{"compound": "WFeBa2O6", "space_group": "I4/mmm", "system": "temperature: 300", "method": "HSE06", "relative contribution of four-phonon processes to the scattering of heat-carrying modes at room temperature, from the Boltzmann transport equation with HSE06 [%]": 6.5, "thermal-conductivity-weighted median phonon mean free path at room temperature from HSE06 BTE calculations [nm]": 11.3}